DFT results

Within DFT-r2SCAN, Rb4AuCl3 (Pm-3m) is found to have a lowest ω$_{opt}$(Γ) (< 0 if imaginary) of 24.92 cm-1.
Within DFT-PBEsol, InGa$_5$P$_6$ (#156) (remark: doubtful) is found to have a ⟨ε$_∞$⟩ of 10.54, a lattice thermal conductivity (κ$_{xx}$ + κ$_{yy}$ + κ$_{zz}$)/3 at room temperature of 44.40 W/m-K, a lattice thermal conductivity κ$_⊥$ (normal to c) at room temperature of 52.44 W/m-K, a lattice thermal conductivity κ$_L$ along c at room temperature of 28.32 W/m-K, a direction-averaged lattice contribution to the thermal conductivity at room temperature with every element isotopically pure of 47.20 W/m-K and a mean long-wavelength refractive index of 3.246.
ordered Ga$_{0.75}$Al$_{0.25}$As$_{0.5}$Sb$_{0.5}$ (#160) was studied in SevenNet-0 (machine-learned potential), where its formation enthalpy equals -0.2 eV per atom.
Within DFT-PBEsol, AuCuInGaTeSe$_3$ (#1) is found to have an average distance between Se and its 4 nearest neighbours of 2.516 Å.
ScIrCoAl (#216) was studied in PET-OMat-S (machine-learned potential), where its longitudinal acoustic velocity (polycrystalline average) equals 5.490 km/s, its transverse acoustic velocity v$_T$ in polycrystalline form equals 2.984 km/s and its Debye characteristic temperature from elastic data equals 407.5 K.
ordered W$_2$Al$_{0.5}$Ga$_{0.5}$ (#65) was studied in DFT (LDA) (remark: doubtful: it includes the strain energy of another functional's geometry), where its alloy formation enthalpy from the I4/mmm parent compounds W$_2$Al and W$_2$Ga equals 2.662 meV atom⁻¹.
LaHS$_2$ (#11) (uniaxial strain ε = -2% along [100]) was studied in PET-MAD-S 1.6 (machine-learned potential), where its cell volume per atom equals 22 A^3/atom.
Within SCAN, iridium (#139) is found to have an electronic density of states near the Fermi level (within about 0.2 eV) of 0.984 states/eV per atom and a Fermi velocity averaged over the Fermi surface of 7.562 10⁵ m/s.
ordered Mg$_{0.5}$Zn$_{0.5}$GeAs$_2$ (#82) (at the lattice parameters of MgZnSi$_2$As$_4$) was studied in HSE12s, where its calculated band gap equals 1.4 eV.
Within DFT-r2SCAN, TiNbRu$_6$ (#123) is found to have an a of 3.853 Å, a lattice parameter c of 7.681 Å, a density of 10.88 g/cm3 and a ⟨d$_{NN}$⟩ of 2.707 Å.
Within Stillinger-Weber (force field), ordered ZnSe$_{0.5}$S$_{0.25}$Te$_{0.25}$ (#8) is found to have a cell volume per atom of 24 A^3/atom.
Within DFT-PBEsol, NaCrTiS$_4$ (#8) (at 2.5 GPa) is found to have a calculated band gap of 0.2 eV.
ordered PbS$_{0.6}$Se$_{0.4}$ (#166) (uniaxial strain ε = -3% along [0001]) was studied in DFT-r2SCAN, where its lowest ω$_{opt}$(Γ) (< 0 if imaginary) equals 17.74 cm-1.
scandium disilicide (#191) was studied in DFT-r2SCAN, where its electronic density of states near the Fermi level (within about 0.2 eV) equals 0.594 states/eV per atom, its Fermi velocity averaged over the Fermi surface equals 6.401 10⁵ m/s, its intraband plasma frequency ω$_p$ (isotropic average) equals 6.769 eV, its Drude plasma frequency for light polarized in the basal plane equals 7.312 eV, its intraband plasma frequency ω$_p$ (E ∥ c) equals 5.524 eV and its (ρλ)_avg over directions equals 7.859 10⁻¹⁶ Ω m².
Within DFT-HSE06, SnSe$_2$O$_6$ (#14) (+2.4% equibiaxial strain in (100)) is found to have a lowest ω$_{opt}$(Γ) (< 0 if imaginary) of 27.09 cm-1.
ordered Cd$_{0.5}$Zn$_{0.5}$Se$_{0.25}$Te$_{0.75}$ (#25) was studied in DFT-PBEsol (remark: doubtful), where its ⟨ε$_∞$⟩ equals 8.960, its lattice thermal conductivity (κ$_{xx}$ + κ$_{yy}$ + κ$_{zz}$)/3 at room temperature equals 5.153 W/m-K, its direction-averaged lattice contribution to the thermal conductivity at room temperature with every element isotopically pure equals 5.240 W/m-K and its mean long-wavelength refractive index equals 2.993.
Within DFT-r2SCAN, Ti$_3$Co$_2$Ag (#123) is found to have a cell volume per atom of 15 A^3/atom.
AuAg$_2$In (#139) was studied in AM05, where its formation enthalpy equals -0.1 eV per atom.
In3BN3P (P3m1) was studied in HISS, where its cell volume per atom equals 14 A^3/atom.
Within r2SCANh+SOC, gallium antimonate (#216) is found to have a calculated direct band gap of 3.739 eV.
Within v2-sregTM, K2RbGd3S6 (C2/m, no. 12) is found to have a net magnetic moment μ of 1.8 Bohr magnetons per atom.
Within DFT-PBEsol, ordered Ca$_2$Mg$_{0.5}$Zn$_{0.5}$PAs (#8) (remark: doubtful) is found to have a total (electronic + ionic) dielectric constant of 17.
Pt$_3$Ni$_2$Au (#123) (at 7.5 GPa) was studied in AM05, where its cell volume per atom equals 13 A^3/atom.
Within DFT-HSE06, KInGe$_2$O$_6$ (#15) is found to have a formation enthalpy of -1.8 eV per atom.